We ran r2SCAN-D4/SMD//B3LYP-D4 on the aqueous oxidation of the Ge-Si bond of Ge(SiH3)F2-SiH3 (a cluster model of SiGe) by HO2⁻ (3 further explicit waters, etchant at 1 mol/L, a second alternative to the lowest path found, multistep oxidation) (remark: this method missed its lab check; rough, as a constrained structure stands in for a saddle; ωB97M-V's barriers for Ge and SiGe are far above those from measured etch rates) and found that its free energy of activation ΔG_act (25 °C, max. rise from reactants or any prior minimum) is 62.1 kJ mol⁻¹.

When a surface Ti atom (bonded to 6 Si, and to O of the adsorbate; level with the adsorbate-free surface's top heavy atom) beside reacted SOCl2 (split into S (on Si and Ti), O (on Si and Ti) and 2 × Cl (on Ti)) on clean (001)-oriented C54 TiSi2 surface (0.64 nm⁻² coverage) is calculated with r2SCAN ΔSCF on r2SCAN+rVV10 geometries (remark: its lab check passed, but had no case like this; the thin slab distorts; the surface is metastable, as it has a lower form; its calibration, in a metal, may not carry over; other products may be lower), the binding energy of the Ti 2p3/2 photoemission line (zero at the Fermi level, calibrated using one measured line) is 454.17 eV.

When interstitial C in Re in P63/mmc (most stable site, C next to 6 Re) is calculated with r²SCAN, the q_Bader(C) is -1.31 e and the carbon atomic volume V from Bader partitioning is 7.3 Å³.

When cubic aluminum arsenide in F-43m (compression ∥ [111], all other σij = 0) is calculated with r²SCAN (remark: past the first instability in r2SCAN), the length of the most stretched Al–As bond at 20% compressive strain is 2.456 Å, the length of the most stretched Al–As bond at 22% compressive strain is 2.462 Å, the length of the most stretched Al–As bond at 23.1% compressive strain is 2.468 Å, the length of the most stretched Al–As bond at 24% compressive strain is 2.473 Å, the length of the most stretched Al–As bond at 25% compressive strain is 2.480 Å and the length of the most stretched Al–As bond at 26% compressive strain is 2.488 Å.

When trimethylindium adsorbed on clean IrO2(110) (coverage 0.83 per nm², reacted: split into InCH3 (on Ir and O), CH3 (on O) and CH3 (on Ir), 2 In-C bonds opened) is calculated with r2SCAN+rVV10 (remark: this method missed its lab check; distant slab atoms move, so it may depend on the cell's size; the thin slab distorts), the reactive adsorption energy from the gas (negative if exothermic) is -5.34 eV.

We ran r²SCAN on F_i at the tetragonal MoSi2(110)/N-terminated WC-type TaN(0001) coincidence-lattice interface (preferred interstitial site, one solute in every 0.71 nm², 4:9 surface cells coincident, 0.1° twist, TaN lattice strained by 2.8% and 2.5%) (remark: not checked against measurements; an idealized interface, with no sites tried inside the TaN) and found that its ΔE for moving the solute from an interstitial site in bulk MoSi2 to the segregation site (negative = downhill) is -4.93 eV.

We ran PBEsol ΔSCF on r2SCAN+rVV10 geometries on a C atom (in a molecule with no bond to the surface; bonded to 2 H, N and C; one of 2 alike) of intact adsorbed HNEt2 on amorphous SiO2 with 4.1 OH per nm² (coverage 0.69 per nm²) (remark: its lab check passed, but had no case like this; one small patch, and a learned potential made the glass; the surface is metastable, as it has a lower form; at best metastable, as a reacted form is lower) and found that its C 1s binding energy (referenced to the vacuum level of the adsorbate-free surface, calibrated to one measured line) is 291.11 eV.

We ran ωB97X-D3(BJ) (ωB97X-V for some structures) on the initial complex formed between ReCl5 and N2H4 in the gas phase before protolytic cleavage to Re(NH2NH)Cl4 and HCl (triplet spin state) and found that its S_rel (298 K, 1 bar, separated reactants as zero) is -151.2 J/(mol K).

When Ge on Si's site near the interface of HfO2/SiO2 on Si(001) (0.7 Å into the amorphous SiO2 from interface 2, the first interface of SiO2 with HfO2, at a site bonded to 4 O, Fermi level at the VBM of Si, against Ge and Si) is calculated with HSE (remark: one site in one model; not converged with the cell's size; not checked against measurements), the defect formation energy in charge state 0 is 3.68 eV.

When an isolated Rh atom dissolved in compacted a-SiO2 (average of the lowest-energy sites of the cells) is calculated with r2SCAN+rVV10 on r2SCAN geometries (remark: not checked against measurements; the glass is a bond-switching model), the double donor level (2+/+) above Ev is 1.12 eV, the donor level (+/0) above Ev is 3.52 eV and the acceptor ionization energy (0/-) is 4.55 eV.

We ran r2SCAN+rVV10 on a surface In atom (bonded to 5 O, and to O of the adsorbate; 1.4 Å below the adsorbate-free surface's top heavy atom; one of 2 alike) beside the adsorbed product of the step OH* + AcOH → OAc* + H2O on hydroxylated bixbyite In2O3(111), with 3.4 bridging OH per nm² (coverage 0.56 per nm²) (remark: the product may have lower forms) and found that its smallest bonded In–O distance is 2.12 Å, its largest bond length d(In–O) is 2.32 Å and its distance from surface In to the bonded O atom of the adsorbate is 2.20 Å.

When the Ge_Ga–Mg_Ga complex in monoclinic gallium oxide (charge +1, spin 1/2, on the Ga site with 4 O at a mean 1.84 Å and the Ga site with 6 O at a mean 2.00 Å, about C1 symmetry, nucleus: Mg with 6 O at 1.99 to 2.11 Å, part of the defect, 2.1 Å from the atom with the most spin) is calculated with DD-PBE0 on HSE06 geometries, the ²⁵Mg quadrupolar coupling constant CQ is -4.65 MHz and the N↑ − N↓ in the atom's Voronoi cell is -0.003 electrons.

We ran HSE06+D3(BJ) on W-on-Hf substitution near the interface between an amorphous HfO2 overlayer and a WS2 monolayer (interface 1, depth 2.2 Å into a-HfO2, 7 oxygen neighbors) (remark: one site in one model; its depth differs with its charge) and found that its net spin polarization N↑ − N↓ in charge state +1 is 1 Bohr magnetons, its distance from the W atom to its nearest bonded neighbor, O, in the +1 charge state is 1.803 Å, its intrinsic atomic orbital (IAO) partial charge of W in charge state +1 is 1.78 e and its largest atomic Hirshfeld spin population, on W, charge state +1 is 0.74 Bohr magnetons.

We ran HSE on the point defect S_O in α-alumina in R-3c (charge +1, spin 1/2, about C2 symmetry, nucleus: O with 4 Al at 1.87 to 2.07 Å, 2.69 Å from the atom with the most spin, mean of 2 alike) (remark: this charge is never the stable one) and found that its principal component of A(¹⁷O) with the smallest absolute value is -11.6 MHz, its intermediate-magnitude principal value of the ¹⁷O hyperfine tensor is -11.7 MHz, its ¹⁷O A-tensor eigenvalue of largest magnitude is -53.6 MHz and its core-polarization contribution to the ¹⁷O isotropic hyperfine coupling constant is 11.4 MHz.

We ran RPBE//rev-vdW-DF2 on the bond scission step SiH2I2* → SiHI2* + H* on the Co/Si-terminated (100) facet of CoSi at an initial coverage of 8.5 Cl* per nm² (lateral cell area: 1.17 nm²) (remark: the layer rearranges into a higher form than its reference, and a lower one may exist; it binds differently on the clean surface; the clean surface's value is doubtful) and found that its transition-state destabilisation relative to the clean surface, both energies referenced to the gas (positive = less stable) is 3.98 eV.

When the second transition state in the aqueous cleavage of the Si-O bond of SiF3-OTi(OH)3 (a cluster model of a silicate of Ti) by HF2⁻ (3 further explicit waters, etchant at 1 mol/L, associative path; at this point: Si-F forms) is calculated with B3LYP-D4/C-PCM, the d(Si–O) for the bond to the leaving group is 1.683 Å, the imaginary frequency (absolute value) is 98 cm-1, the internuclear distance of the nascent Si–F bond is 2.799 Å and the ∠(incoming group···central atom–leaving group) is 77 deg.